DFT-PBEsol run on Si₂N₂O (Cmc2₁, #36), sinoite structure, axes c < b < a, shear on (001) along [110], other stresses relaxed (remark: past the peak, where the crystal may have given way) finished: true shear stress at a shear strain of 28.4% = 15.8 GPa
r2SCAN on HSE06 geometries run on wurtzite AlN (P6₃mc, #186), N interstitial neighboring a N interstitial, charge +1, spin 1/2, about C1 symmetry, nucleus: Al with 5 N at 1.78 to 2.28 Å, 2.28 Å from the atom with the most spin finished: ²⁷Al quadrupolar coupling constant = -17.7 MHz, Voronoi spin population of the atom = 0.007 electrons
r2SCAN+rVV10 run on barium-doped Hf₀.₅Zr₀.₅O₂, antipolar orthorhombic phase (Pbca), 3.12% of cation sites doped, 1.56% of oxygen sites vacant as compensation, +2% biaxial strain relative to the polar phase's (001) plane, lowest-energy orientation for this phase, one Zr₁₆Hf₁₅BaO₆₃ SQS cell finished: effective number of nearest neighbors of O = 3.3, average bond length l_av of O = 2.147 Å
r2SCAN with a full core hole run on non-crystalline In–Ga–Zn oxide with [In]:[Ga]:[Zn] = 1:4:1, O atom (neighbours Ga at 1.87 Å (which has 4 O), Zn at 1.92 Å (4 O), In at 2.21 Å (6 O)), undefected host, quenched structure no. 1, broadening width 1 eV, energies corrected to reproduce the experimental peak in ZnO (remark: not checked against measurements; a learned potential made the glass) finished: O K-edge σ_abs at peak 1 of 3 = 1.13 Mb, O K-edge absorption cross section at the 2nd of 3 peaks = 0.83 Mb, O K-edge absorption cross section at the 3rd of 3 peaks = 0.41 Mb
DFT-r2SCAN run on amorphous gallium zinc oxide with an atomic Ga:Zn ratio of 1:2, Ga atom (bonded to 4 O at 1.82 to 1.88 Å), melt-quench model no. 5, without defects (remark: such values missed their lab check; a learned potential made the glass) finished: nuclear quadrupole coupling constant C_Q of ⁷¹Ga = 13.1 MHz, EFG asymmetry parameter η = 0.71
DFT-r2SCAN run on NbN (P-6m2), Ca migration by the vacancy mechanism, on Nb's site, paired with a vacancy of Nb (remark: not checked against measurements; a structure wasn't relaxed in its final electronic state; activation energies built on it missed their lab check) finished: migration energy in the (001) plane = 3.13 eV, upper bound on the barrier to 3D long-range migration, E_m = 3.60 eV, highest saddle-point energy for solute jumps, relative to the most stable solute–vacancy pair = 1.03 eV
HSE06 (relaxed in HSE06) run on interstitial H in amorphous In-Si oxide (In:Si = 5:1), 155-atom sample no. 5 (remark: a learned potential made the glass; the activation energy is too high, to judge by measurements on In-Ga-Zn oxides) finished: effective long-range hopping barrier with the deepest site as energy zero, charge +1 = 1.24 eV
HSE06 + a hydrogenic model with r2SCAN's band mass run on Ge₄Se₃S (P1̄, #2), I substituting for S, ordered alloy (remark: this method missed its lab check) finished: transition level ε(0/+) measured from the VBM = 1.45 eV, transition level ε(0/+) measured down from the CBM = 0.01 eV